Task: estimate the r2SCAN+rVV10 result for glassy Ge₆Sb₄₅Se₄₉ (remark: a learned potential made the glass; this method failed its lab check; its conductivities tend to be low).
Answer: k_AF (T = 600 K) 0.160 W/(m K)

Q: What does r2SCAN+rVV10 give for glassy Si₀.₈₉B₀.₀₆Al₀.₀₅O₀.₈₇₃N₀.₇₁₄ (remark: a learned potential made the glass; this method failed its lab check; its conductivities tend to be low)?
A: The k_AF (T = 100 K) is 0.444 W/(m K), the k_AF (T = 150 K) is 0.683 W/(m K), the k_AF (T = 200 K) is 0.861 W/(m K), the k_AF (T = 250 K) is 0.994 W/(m K), the k_AF (T = 400 K) is 1.23 W/(m K) and the k_AF (T = 500 K) is 1.32 W/(m K).

Task: estimate the r2SCAN+rVV10 result for an amorphous solid of 28.7% BaO, 27.9% Bi2O3, 43.3% SiO2 by moles (remark: a learned potential made the glass; this method failed its lab check; its conductivities tend to be low).
Answer: k_AF (T = 600 K) 0.501 W/(m K)

Task: estimate the r2SCAN+rVV10 result for glassy (ZrO₂)₀.₉(GeO₂)₀.₀₅(HfO₂)₀.₀₅ (remark: a learned potential made the glass; this method failed its lab check; its conductivities tend to be low).
Answer: k_AF (T = 600 K) 1.23 W/(m K)

Task: estimate the r2SCAN+rVV10 result for glassy (TiO₂)₀.₇₀₇(PbO)₀.₂₀₇(Nb₂O₅)₀.₀₈₇ (remark: a learned potential made the glass; this method failed its lab check; its conductivities tend to be low).
Answer: k_AF (T = 600 K) 1.03 W/(m K)

Task: estimate the r2SCAN+rVV10 result for glassy Si₈₁N₁₂O₇ (2.475 g/cc) (remark: a learned potential made the glass; this method failed its lab check; its conductivities tend to be low).
Answer: k_AF (T = 100 K) 0.432 W/(m K), k_AF (T = 150 K) 0.584 W/(m K), k_AF (T = 200 K) 0.674 W/(m K), k_AF (T = 250 K) 0.728 W/(m K), k_AF (T = 400 K) 0.801 W/(m K) and k_AF (T = 500 K) 0.820 W/(m K)

Task: estimate the r2SCAN+rVV10 result for amorphous Hf50Sc50 oxide (remark: a learned potential made the glass; this method failed its lab check; its conductivities tend to be low).
Answer: k_AF (T = 600 K) 1.08 W/(m K)

Task: estimate the r2SCAN+rVV10 result for amorphous Si59N36H5 at 2.569 g/cm³ (remark: a learned potential made the glass; this method failed its lab check; its conductivities tend to be low).
Answer: k_AF (T = 600 K) 1.05 W/(m K)